First-principles data

reaction RhCp(CO)* → Rh(Cp)* + CO* on Al/Rh-terminated RhAl(110)
functional: harmonic transition-state theory on optB88-vdW//rev-vdW-DF2
remark: the same calculation in rev-vdW-DF2 missed its lab check on barriers
base-10 logarithm of the forward reaction rate constant in s⁻¹ at 200 °C: 7.6
base-10 logarithm of the forward reaction rate constant in s⁻¹ at 300 °C: 8.6
base-10 logarithm of the forward reaction rate constant in s⁻¹ at 400 °C: 9.2
lg(k_rev/s⁻¹) at 300 °C, site-normalised, unit coverages: 7.4

*CH₃CH(CH₃)NCHC → *CH₃C(CH₃)NCHC + *H on NiSi₂(111) (Si-terminated)
functional: harmonic transition-state theory on rev-vdW-DF2
remark: this method missed its lab check on barriers
base-10 logarithm of the forward reaction rate constant in s⁻¹ at 200 °C: 0.4
base-10 logarithm of the forward reaction rate constant in s⁻¹ at 300 °C: 2.5
base-10 logarithm of the forward reaction rate constant in s⁻¹ at 400 °C: 4.1
lg(k_rev/s⁻¹) at 300 °C, site-normalised, unit coverages: 8.4

reaction Al(C2H5)(Cp)* → Al(C2H5)* + (Cp)* on Al-terminated γ-TiAl(110)
functional: harmonic transition-state theory on optB88-vdW//rev-vdW-DF2
remark: the same calculation in rev-vdW-DF2 missed its lab check on barriers; no saddle was found on the path
base-10 logarithm of the forward reaction rate constant in s⁻¹ at 200 °C: 12.5
base-10 logarithm of the forward reaction rate constant in s⁻¹ at 300 °C: 12.8
base-10 logarithm of the forward reaction rate constant in s⁻¹ at 400 °C: 12.9
lg(k_rev/s⁻¹) at 300 °C, site-normalised, unit coverages: 9.6

dissociation step *Ti(NH₂)Br₂ → *TiBr₂ + *NH₂ on the (100) facet of TiN terminated by both N and Ti
functional: harmonic transition-state theory on RPBE//rev-vdW-DF2
base-10 logarithm of the forward reaction rate constant in s⁻¹ at 200 °C: -1.5
base-10 logarithm of the forward reaction rate constant in s⁻¹ at 300 °C: 1.0
base-10 logarithm of the forward reaction rate constant in s⁻¹ at 400 °C: 2.7
lg(k_rev/s⁻¹) at 300 °C, site-normalised, unit coverages: 9.3

*SiHCl₃ → *SiCl₃ + *H on Mo₅Si₃(110) (Si-terminated)
functional: harmonic transition-state theory on optB88-vdW//rev-vdW-DF2
remark: the same calculation in rev-vdW-DF2 missed its lab check on barriers; the saddle is mainly another motion than the bond's breaking
base-10 logarithm of the forward reaction rate constant in s⁻¹ at 200 °C: 11.2
base-10 logarithm of the forward reaction rate constant in s⁻¹ at 300 °C: 11.4
base-10 logarithm of the forward reaction rate constant in s⁻¹ at 400 °C: 11.5
lg(k_rev/s⁻¹) at 300 °C, site-normalised, unit coverages: 1.8
log10 of the probability of reaction per surface impingement from the gas at 300 °C: -0.7

CHCHCHCHC(C)O + O → CCHCHCHC(C)O + OH reaction with all species adsorbed on Ir(211)
functional: harmonic transition-state theory on rev-vdW-DF2
remark: this method missed its lab check on barriers; a much lower path may exist
lg(kf/s⁻¹) at 200 °C, site-normalised, unit coverages: -7.0
lg(kf/s⁻¹) at 300 °C, site-normalised, unit coverages: -3.5
lg(kf/s⁻¹) at 400 °C, site-normalised, unit coverages: -1.1
lg(k_rev/s⁻¹) at 300 °C, site-normalised, unit coverages: -2.0

the reaction MoOCl4* → MoOCl3* + Cl* on Si-terminated tetragonal MoSi2(112) precovered with 19.4 Mo per nm², 1.24 nm² cell
functional: harmonic transition-state theory on optB88-vdW//rev-vdW-DF2
remark: the same calculation in rev-vdW-DF2 missed its lab check on clean surfaces' barriers; the surface itself rearranges; the layer rearranges into a lower form than its reference; an adsorbed state may be short-lived; it may split as it lands; the saddle has no imaginary mode on a rigid slab; an earlier saddle may be higher; may be too fast, as any rise to the separated fragments isn't counted
base-10 logarithm of the forward reaction rate constant in s⁻¹ at 200 °C: 13.0
base-10 logarithm of the forward reaction rate constant in s⁻¹ at 300 °C: 13.1
base-10 logarithm of the forward reaction rate constant in s⁻¹ at 400 °C: 13.1

*Al(CH₃)Cl₂ → *Al(CH₃)Cl + *Cl on Al₃Ta(110) (Al-terminated)
functional: harmonic transition-state theory on optB88-vdW//rev-vdW-DF2
remark: the same calculation in rev-vdW-DF2 missed its lab check on barriers
base-10 logarithm of the forward reaction rate constant in s⁻¹ at 200 °C: 7.7
base-10 logarithm of the forward reaction rate constant in s⁻¹ at 300 °C: 8.6
base-10 logarithm of the forward reaction rate constant in s⁻¹ at 400 °C: 9.3
lg(k_rev/s⁻¹) at 300 °C, site-normalised, unit coverages: 12.3
log10 of the probability of reaction per surface impingement from the gas at 300 °C: 0.0

the reaction MoOCl* → MoCl* + O* on Mo(110) precovered with 10.7 O per nm², 1.12 nm² cell
functional: harmonic transition-state theory on RPBE//rev-vdW-DF2
remark: the layer rearranges into a higher form than its reference, and a lower one may exist; the layer has a lower arrangement that the search missed; the barrier may be too high, as the path starts above the reactants' lowest state; the saddle has no imaginary mode on a rigid slab; may be too fast, as any rise to the separated fragments isn't counted
base-10 logarithm of the forward reaction rate constant in s⁻¹ at 200 °C: 1.9
base-10 logarithm of the forward reaction rate constant in s⁻¹ at 300 °C: 3.9
base-10 logarithm of the forward reaction rate constant in s⁻¹ at 400 °C: 5.3

the reaction CH3CNCH3* → CH3NCCH2* + H* on Ru(10-11)
functional: harmonic transition-state theory on r2SCAN+rVV10//rev-vdW-DF2
remark: the same calculation in rev-vdW-DF2 missed its lab check on barriers
base-10 logarithm of the forward reaction rate constant in s⁻¹ at 200 °C: 9.9
base-10 logarithm of the forward reaction rate constant in s⁻¹ at 300 °C: 10.4
base-10 logarithm of the forward reaction rate constant in s⁻¹ at 400 °C: 10.8
lg(k_rev/s⁻¹) at 300 °C, site-normalised, unit coverages: 6.2

dissociation of adsorbed SiH₂SiH₂ into 2 adsorbed SiH₂ on the Si-terminated Mo₃Si(110) surface
functional: harmonic transition-state theory on RPBE//rev-vdW-DF2
remark: a lower path, on which other bonds change too, may exist
base-10 logarithm of the forward reaction rate constant in s⁻¹ at 200 °C: 4.2
base-10 logarithm of the forward reaction rate constant in s⁻¹ at 300 °C: 5.6
base-10 logarithm of the forward reaction rate constant in s⁻¹ at 400 °C: 6.6
lg(k_rev/s⁻¹) at 300 °C, site-normalised, unit coverages: 5.0

SiClN(C(CH₃)(NCH(CH₃)₂))(CH(CH₃)₂)* → iPr-amd* + SiCl* on the Ni/Si-terminated NiSi(111) surface, iPr-amd: N,N'-diisopropylacetamidinate
functional: harmonic transition-state theory on RPBE//rev-vdW-DF2
remark: the surface itself rearranges
base-10 logarithm of the forward reaction rate constant in s⁻¹ at 200 °C: 6.3
base-10 logarithm of the forward reaction rate constant in s⁻¹ at 300 °C: 7.7
base-10 logarithm of the forward reaction rate constant in s⁻¹ at 400 °C: 8.7